DFT results

MACE-MPA-0 (machine-learned potential) predicts that TiTaRuCo5 (Pmm2) (+2% biaxial strain in the (100) plane) has a strain energy per atom of 7.464 meV/atom and an average of the two in-plane principal stresses (tension taken as positive) of 4.620 GPa. PBE+U predicts that GdCo6Si6 (P6/mmm) has a total magnetic moment per atom of 0.55 μ_B/atom. SevenNet-0 (machine-learned potential) gives Fe5Ni3 (C222) a B0 of 127 GPa. SevenNet-l3i5 (machine-learned potential) predicts that VWC (P3m1) has an isotropic shear modulus μ (Hill approximation) of 89.52 GPa, a Young's modulus E in the Hill approximation of 240.9 GPa, a second-order elastic constant C11 of 364.5 GPa, a second-order elastic constant C12 of 172.8 GPa, a second-order elastic constant C13 of 218.3 GPa and a second-order elastic constant C33 of 404.6 GPa. r²SCAN gives MgTiO3 (C2/m) a lattice parameter a of 12.75 Å, a b lattice parameter of 3.166 Å, a cell length c of 5.808 Å, a ρ_calc of 3.479 g cm⁻³, an average distance from each atom to its closest neighbor of 1.855 Å and a ∠(a, c) of the conventional cell of 102.0 degrees. Experiment gives MgTiO3 (hexagonal, R-3) a density of 4 g/cm³ (approximate). PBE+D3(BJ) gives AuBiPF (P3m1) a DOS within ~0.2 eV of EF of 0.511 states/eV per atom and a Fermi velocity averaged over the Fermi surface of 5.294 10⁵ m/s. PET-OMat-S+D3(BJ) (machine-learned potential) predicts that ordered Ta0.5Nb0.5P (Pc) (+2% biaxial strain in the (001) plane) has a softest optical mode frequency at q = 0 (negative if unstable) of 128.0 cm-1. rev-vdW-DF2 predicts that ordered HgTe0.5S0.5 (Cm) (remark: doubtful: it includes the strain energy of another functional's geometry) has a formation energy per atom of -0.10 eV atom⁻¹.